Within PBEsol ΔSCF on r2SCAN+rVV10 geometries, a surface Ir atom (bonded to 9 Ir, and to C of the adsorbate; 1.2 Å below the adsorbate-free surface's top heavy atom) beside intact adsorbed aniline on Ir(111), with a quarter layer of O in fcc hollows (2×2) (coverage 0.98 per nm²) (remark: its lab check passed, but had no case like this; a bond of the surface opens) is found to have a core-level Ir 4f7/2 binding energy (from the Fermi level, calibrated to one measured line) of 60.40 eV and a core-level Ir 4f7/2 binding-energy shift (relative to the substrate's own line) of -0.41 eV.